Calculations on vacancy-mediated migration of K in Ti5Si3 (titanium silicide) in P6_3/mcm (substituting for Ti, as a complex with a vacant Ti site) with r2SCAN meta-GGA yield a K magnetic moment in the lowest-energy configuration of 0.05 μB, a relaxation volume Ω_rel of the lowest-energy state of 12.9 Å3, a minimum K-Ti distance in the ground state of 2.68 Å and a minimum K-Si distance in the ground state of 2.71 Å.